Simulation summary

cubic ordered ZnTe₀.₂₅S₀.₇₅ (P4̄3m, no. 215) by PBEsol → highest zone-centre vibration of the computed cell 290.5 cm⁻¹, energy of mixing from ZnS and ZnTe in the F-43m structure 51.62 meV/atom
K2In3 (I4/mmm) by PET-OMat-S (machine-learned potential) → highest zone-centre vibration of the computed cell 187.3 cm⁻¹
monoclinic Ag₂BaGeS₃Se (Cm, no. 8) by SevenNet-l3i5 (machine-learned potential) → highest zone-centre vibration of the computed cell 345.6 cm⁻¹
monoclinic MgSSeZn (Pm, no. 6) by PBEsol → highest zone-centre vibration of the computed cell 354.2 cm⁻¹, energy of mixing from Zn2SSe and Mg2SSe in the Pmn21 structure 15.40 meV/atom
monoclinic H₆SrTe (C2/m, no. 12) by r²SCAN → highest zone-centre vibration of the computed cell 1641 cm⁻¹
orthorhombic F₈PdPt (Imm2, no. 44) by PBEsol → highest zone-centre vibration of the computed cell 667.1 cm⁻¹
tetragonal ordered SnTe₀.₅Se₀.₅ (P4/mmm, no. 123) by LDA (remark: doubtful: differences from other cells or methods may come from unequal k-meshes, smearings or other settings) → highest zone-centre vibration of the computed cell 118.5 cm⁻¹
cubic CdMgS₈Sc₄ (F4̄3m, no. 216) by PBEsol → highest zone-centre vibration of the computed cell 371.2 cm⁻¹, energy of mixing from Sc2CdS4 and Sc2MgS4 in the Fd-3m structure 0.536 meV/atom
monoclinic C₃HfN₂Y₄ (Cm, no. 8) by PET-OMat-S (machine-learned potential) → highest zone-centre vibration of the computed cell 506.7 cm⁻¹, energy of mixing from Y4HfN5 and Y4HfC5 in the I4/m structure -4.862 meV/atom
CaMg2AsP (Cmmm) by MACE-MPA-0 (machine-learned potential) → highest zone-centre vibration of the computed cell 344.0 cm⁻¹
Cs2Zn3Cd5P2As4 (Fmm2) by SevenNet-l3i5 (machine-learned potential) → highest zone-centre vibration of the computed cell 214.2 cm⁻¹
Pu4S3OF4 (I-42m) by SevenNet-l3i5 (machine-learned potential) → highest zone-centre vibration of the computed cell 361.0 cm⁻¹
orthorhombic GeNb₂Ru₃Si₂Ta (Amm2, no. 38) by PET-MAD-S 1.6 (machine-learned potential) → highest zone-centre vibration of the computed cell 400.0 cm⁻¹
orthorhombic CdGeInSe₄Tl (I222, no. 23) by rev-vdW-DF2 → highest zone-centre vibration of the computed cell 249.1 cm⁻¹
monoclinic CuS₃Sb (C2/m, no. 12) by MACE-MPA-0 (machine-learned potential) → highest zone-centre vibration of the computed cell 329.3 cm⁻¹
orthorhombic Ag₃NaS₂Se₂Zr (Cmm2, no. 35) by Hartree-Fock → highest zone-centre vibration of the computed cell 377.3 cm⁻¹, energy of mixing from NaAg3ZrSe4 and NaAg3ZrS4 in the P-43m structure -1.467 meV/atom